DFT results

## Mg5PdIn2 [I4/mmm]
GGA-PBEsol results
remark: doubtful
energy relative to the composition-weighted average of Pd3In and Mg3In in their Pm-3m forms: -44.24 meV atom⁻¹